Within r2SCAN + spin-orbit coupling, La2CdGeO6 (space group R-3) is found to have a SOC-induced valence-band spin splitting of 0.00 meV, a valence-band spin-splitting strength α$_v$ of 0.00 eV Å, an energy separation of the spin-split conduction bands of 0.00 meV and a spin-splitting coefficient α for conduction electrons of 0.00 eV Å.

Within r²SCAN, Sc$_4$AsSe$_3$ (space group I4/mmm) is found to have a perceptual lightness L* of 45, an a* of 9, a CIELAB yellow-blue coordinate b* of -15 and a chroma C* of 17.

Within r²SCAN, Ti$_2$Ni$_2$InBi (space group I$\bar{4}$2d) is found to have a B/G of 1.95, a longitudinal acoustic velocity of 5.01 km s⁻¹, a shear wave velocity of 2.77 km s⁻¹, an average sound speed v$_{avg}$ of 3.08 km s⁻¹, a Debye temperature of 351 K and a theoretical minimum κ$_L$ of 0.86 W m-1 K-1.

Li$_3$Nb$_2$VO$_6$ (space group C2/m) was studied in r2SCAN+U, where its avg. Bader vol. (Li) equals 3.0 Å3, its avg. Bader vol. (Nb) equals 10.9 Å3, its avg. Bader vol. (V) equals 7.8 Å3 and its avg. Bader vol. (O) equals 12.6 Å3.

Within HSE, Na2VO2(PO4) (space group P21/c) is found to have a calculated minimum direct energy gap of 5.04 eV and a calculated E$_g$ (with SOC) of 5.04 eV.

Ba4SrBi3O12 (space group C2/m) was studied in r²SCAN, where its mean Bader charge on barium atoms equals 1.60 e, its mean Bader charge on strontium atoms equals 1.59 e, its mean Bader charge on bismuth atoms equals 2.43 e and its mean Bader charge on oxygen atoms equals -1.27 e.

KGdSiSe$_4$ (space group P2$_1$) was studied in r2SCAN+rVV10, where its Weiss constant θ equals -0.46 K.

Within r2SCAN+rVV10, YPSe$_2$S$_2$ (space group P$\bar{1}$) is found to have a conduction-band mass along the layers of 0.72 m_0, a density-of-states mass of conduction electrons of 1.6 m_0, an effective DOS N$_c$ (T = 300 K) of 5.3e+19 cm^-3, an energy offset of the second conduction band from the first of 0.48 eV, a m$_h$* of 2.1 m_0 and a hole eff. mass (in-plane) of 1.7 m_0.

Within r²SCAN, YZrAl$_2$ (space group Pmmm) (remark: metallic, and in good metals electrons carry most of the heat) is found to have a B/G of 1.68, a longitudinal acoustic velocity of 5.61 km s⁻¹, a shear wave velocity of 3.23 km s⁻¹, an average sound speed v$_{avg}$ of 3.59 km s⁻¹, a Debye temperature of 386 K and a theoretical minimum κ$_L$ of 0.88 W m-1 K-1.

C18H12F4 (space group P-1) was studied in HSE, where its calculated minimum direct energy gap equals 2.25 eV and its calculated E$_g$ (with SOC) equals 2.16 eV.

Within r2SCAN+rVV10, PNH$_2$F$_2$ (space group P2$_1$/c) is found to have an E$_{form}$ of -1.33 eV per atom.

K$_6$CaCl$_8$ (space group Fm$\bar{3}$m) was studied in HSE, where its calculated minimum direct energy gap equals 6.70 eV and its calculated E$_g$ (with SOC) equals 6.66 eV.

Within r²SCAN, Y$_3$AgGeS$_7$ (space group P6$_3$) is found to have an E$_{form}$ of -1.62 eV per atom.

K$_3$Na(SeO$_3$)$_2$ (space group P$\bar{3}$m1) was studied in r²SCAN, where its minimum Se–O interatomic distance equals 1.69 Å, its minimum Na–O interatomic distance equals 2.40 Å and its minimum K–O interatomic distance equals 2.73 Å.

RbIBr (space group I4/mmm) was studied in r2SCAN+rVV10, where its energy above the hull (EAH) equals 21 meV per atom, its cohesive energy (E$_{coh}$) equals 2.57 eV per atom, its density ρ equals 3.82 g/cc and its ΔE$_f$ with SOC equals -1.307 eV per atom.

Within r²SCAN, Pd$_3$AuIn (space group Cmcm) is found to have a ħω_p (intraband, unscreened) of 5.54 eV, a minimum Drude plasma frequency over polarization directions of 5.41 eV, a negative of the ratio of the real to the imaginary part of the permittivity at 633 nm of 0.40, a solar absorptance at zero transmittance of 36 %, a T$_{vis}$ of a 10 nm film of 28 % and a hyperbolic window width of 0.00 eV.